N_O with added H near the a-SiO2/a-InGaZnO4 interface, 6.3 Å into the amorphous InGaZnO4 from interface 2 by HSE06 (remark: one site in one model; the glass itself may hold the carrier; an unsure charge correction; this method missed its lab check) -> (+2/0) charge transition level above the a-InGaZnO4 VBM 2.10 eV
aqueous acid hydrolysis (H3O⁺) of the Si-O bond joining Si(C2H5)(CH3)2 and OSiH3 in a silylated-oxide or low-k-film cluster model, 3 further explicit waters, etchant at 1 mol/L, an alternative to the lowest path found, associative path by ωB97M-V/SMD//B3LYP-D4 (remark: this method missed its lab check; probably too high, as the hydronium must stay beside the bond) -> activation free energy at 25 °C (largest rise from the reactants or any earlier minimum) 98.4 kJ mol⁻¹
amorphous In-Ga-O with In:Ga = 1:5, O atom (bonded to 1 In and 2 Ga; 2.60 Å from the defect) at interstitial H (charge -1; as H on metal; nearest metals Ga at 1.5 Å, In at 2.3 Å, Ga at 2.3 Å, Ga at 3.5 Å and Ga at 3.5 Å) by LAK on r2SCAN geometries (remark: such values missed their lab check; a learned potential made the glass; usually not the lowest form at this charge; includes a lasting rearrangement of the glass) -> ¹⁷O quadrupolar coupling constant C_Q 5.08 MHz
cleavage by HF2⁻ with NH4⁺ of the Si–N bond of Si(OSiH3)3–NHSiH3, a silicon oxynitride cluster, in aqueous medium, 3 further explicit waters, etchant at 1 mol/L, its parts already together, associative path by ωB97M-V/SMD//B3LYP-D4 (remark: this method missed its lab check) -> free energy of the product complex with respect to the isolated reactants at 25 °C -28.8 kJ mol⁻¹